Q: What does r2SCAN + SOC give for tetragonal TbSF (space group P4/nmm)?
A: The Seebeck coefficient α at 900 K without doping is -435 μV/K.